First-principles data

Compound  Symmetry  Case  Functional  Result
Fr2NaAgS2  C2/m  -  r2SCAN  density 4.949 g cm⁻³; average nearest-neighbor distance ⟨dNN⟩ 2.819 angstrom; average distance from Ag to its 2 nearest neighbors 2.364 angstrom; average distance from Na to its 2 nearest neighbors 2.620 angstrom
rhombohedral rhodium palladium oxide RhPdO₂  R3̄m  neutral antisite rhodium on the palladium sublattice, periodic cell with 28 atoms  r2SCAN  DOS near EF (about ±0.4 eV) 0.274 states/eV per atom
tetragonal intermetallic Ta₂MoGa  P4/mmm  (110) facet, thickness t = 4.7 Å  r²SCAN+SOC  surface formation energy 2.08 J/m2
CaMgGe  P4/nmm  -  SevenNet-0 (machine-learned potential)  volume per atom 23.9 Å3/atom